Computed values

* CuPt-ordered GaAlAs2 [R3m], at 2 GPa: r2SCAN meta-GGA calculated Eg^dir 1.480 eV
* rhombohedral yttrium gallium fluoride (YGaF6) [R-3, #148], using the InGaF6 cell parameters: r2SCAN meta-GGA average nearest-neighbor distance 1.915 Å, Y-site bond length averaged over the 6 nearest neighbours 2.171 Å
* tetragonal ordered Ba0.75Sr0.25InN [I4mm, #107]: SG4 volume 22.3 Å³ per atom
* orthorhombic AgAu4HgSc2Si4 [Imm2, #44]: r2SCAN meta-GGA formation energy from the elements -0.34 eV per atom
* Au2ZnAsS4 [I-42m]: DFT (PBEsol) calculated electronic band gap 0.00 eV
* tetragonal OSbYZn [P4/nmm, #129]: GW (G0W0@HSE06) calculated Eg^dir 1.432 eV
* TaVN [P31m]: r2SCAN meta-GGA bulk resistivity at room temperature 39.3 μΩ-cm
* tetragonal barium gold antimonide (Ba2AuSb) [P4/mmm, #123]: PET-OMat-S (machine-learned potential) (remark: without LO-TO splitting) highest phonon wavenumber at q = 0 (without LO–TO splitting) 102 cm-1
* monoclinic rubidium palladium mercury chloride (Rb2PdHg2Cl8) [C2/m, #12], under +1.5% shear between [010] and [001]: DFT (PBEsol) lowest optical-branch frequency at the BZ center (negative for an imaginary mode) 12.03 cm-1, average high-frequency dielectric constant 3.484, directionally averaged long-wavelength refractive index 1.867
* CdHgZn3S3Te2 [Cm]: MACE-MPA-0+D3(BJ) (machine-learned potential) formation energy from the elements -0.51 eV per atom
* rhombohedral ordered AlP0.5As0.25Sb0.25 [R3m, #160]: r2SCAN meta-GGA (remark: without LO-TO splitting) highest phonon wavenumber at q = 0 (without LO–TO splitting) 453 cm-1
* cubic tungsten selenide (WSe3) [Pm-3m, #221], biaxial ε∥ = +0.8%, (001) plane: vdW-DF-cx (remark: doubtful: the k-mesh, or the interpolation on it, may be too coarse; without LO-TO splitting) highest phonon wavenumber at q = 0 (without LO–TO splitting) 245 cm-1
* LaZnAuAg [R3m]: r2SCAN meta-GGA bulk resistivity at room temperature 49.8 μΩ-cm
* rhombohedral Cu6S7SeSnW [R3m, #160]: DFT (PBEsol) aggregate compressional wave velocity VP 4.302 km/s, polycrystalline transverse sound velocity 2.150 km/s, elastic-constant Debye temperature TD 265.7 K
* tetragonal Fr2I5P [I4mm, #107]: HSE06 hybrid DFT density ρ 4.500 g/cm³, average nearest-neighbor distance 3.045 Å, a 8.741 Å, lattice parameter c 10.74 Å, mean nearest-neighbour distance of I 2.736 Å
* Sn2Ge3SeTe4 [R3m]: r2SCAN+rVV10 (remark: without LO-TO splitting) highest phonon wavenumber at q = 0 (without LO–TO splitting) 176 cm-1